Formula	Symmetry	System	Method	Remark	Result
Ti2N	P42/mnm	Co on Ti's site	PBEsol on r2SCAN geometries	not checked against measurements	Co impurity formation energy, referenced to bulk Co and bulk Ti 2.41 eV
copper dialuminide (CuAl2)	I4/mcm	Rh_Al center, rich limits set by the pure elements or spontaneous vacancies, ignoring other compounds	optB86b-vdW on r2SCAN geometries	not checked against measurements	solution energy of Rh under Cu-rich conditions, relative to bulk Rh -0.71 eV; solution energy of Rh under Al-rich conditions, relative to bulk Rh -0.47 eV
an extra Cu atom in amorphous Y2Si2O7	-	charge +1, Fermi level at mid-gap, mean over cells' lowest sites	r2SCAN+rVV10 on r2SCAN geometries	not checked against measurements; a learned potential made the glass; the glass settled further in some cells	E_sol vs. bulk Cu 1.17 eV; solution energy relative to an isolated Cu atom -2.96 eV
a-Si:H with 10 at.% H (H12Si108 model)	-	one NO molecule, at one cell's lowest site, centred 2.74 Å from the nearest atom of the undisturbed glass, closest contact O to H 2.59 Å	PBE0-D3(BJ) on r2SCAN+rVV10 geometries	not checked against measurements; a learned potential made the glass; the search can miss sites where the gas takes an electron or reacts; for the intact gas, which may also react with the glass	dissolution energy (referenced to the free gas, negative if favorable) -0.30 eV
B atom inserted into amorphous TiN	-	relaxed from the largest voids, mean over sites	r2SCAN	not checked against measurements; a learned potential made the glass	E_sol vs. bulk B 0.52 eV
La atom inserted into amorphous ZrO2	-	charge +3, Fermi level at mid-gap, mean over cells' lowest sites	r2SCAN	not checked against measurements; a learned potential made the glass	E_sol vs. bulk La -6.04 eV; solution energy relative to an isolated La atom -9.97 eV
CNTi2	I4_1/amd	Ru_N center, an ordered alloy	optB86b-vdW on r2SCAN geometries	not checked against measurements	E_sol(Ru) vs. bulk Ru and N2 8.31 eV
Mo_i in a-SiN:H ([H] = 20 at.%)	-	charge +2, Fermi level at mid-gap, mean over cells' lowest sites	PBEsol on r2SCAN geometries	not checked against measurements; the glass is a bond-switching model; the glass settled further in some cells; this method may prefer other sites	E_sol vs. bulk Mo 4.31 eV; solution energy relative to an isolated Mo atom -2.80 eV
zirconium (Zr)	P6_3/mmc	O_i center, most stable site, O next to 6 Zr, O taken from O2 gas	RPBE on rescaled r2SCAN geometries	the same calculation in r2SCAN missed its lab check on heats of solution	solution energy without ZPE correction -5.07 eV; solution energy with zero-point vibrational energy (ZPVE) evaluated at the r2SCAN level -5.04 eV
titanium disilicide (TiSi2)	Fddd	C_i center, most stable site, C next to 4 Si, C taken from diamond	PBEsol on rescaled r2SCAN geometries	not checked against measurements	solution energy without ZPE correction 1.91 eV
RuAl	Pm-3m	S trapped at a vacancy of Al, S next to 8 Ru and 6 Al, including the vacancy's formation, S taken from H2S with release of H2, removed Al referred to the pure element	PBEsol on rescaled r2SCAN geometries	not checked against measurements	solution energy without ZPE correction 1.16 eV; solution energy with zero-point vibrational energy (ZPVE) evaluated at the r2SCAN level 1.06 eV
Si32C16O48H32 model of organosilicate glass (SiCOH) in which one bridge in four is CH2	-	one Ne atom, at one cell's lowest site, centred 2.56 Å from the nearest atom of the undisturbed glass, closest contact Ne to H 2.60 Å	rev-vdW-DF2 on r2SCAN+rVV10 geometries	not checked against measurements; the glass is a bond-switching model	dissolution energy (referenced to the free gas, negative if favorable) -0.08 eV